First-principles data

4H-silicon carbide, phosphorus-phosphorus pair (PC–PSi), 4H polytype, charge +1, spin 1/2, on the hexagonal site of C and the quasi-cubic site of Si, about Cs symmetry, nucleus: Si with 4 C at 1.88 to 1.89 Å, 2.77 Å from the atom with the most spin, mean of 2 alike by r2SCAN on HSE06 geometries (remark: this charge is never the stable one; the isotropic part lacks core polarization) -> isotropic HFCC of ²⁹Si -16.6 MHz, b(²⁹Si) (A∥ = a + 2b) -0.99 MHz
diamond cubic silicon, platinum-tellurium pair (PtSi–TeSi), charge +1, spin 1/2, about Cs symmetry, nucleus: Si with 3 Si at 2.32 to 2.36 Å and 1 Pt at 2.33 Å, 2.33 Å from the atom with the most spin by HSE06 hybrid DFT (remark: the isotropic part lacks core polarization) -> isotropic HFCC of ²⁹Si -92.1 MHz, b(²⁹Si) (A∥ = a + 2b) -23.7 MHz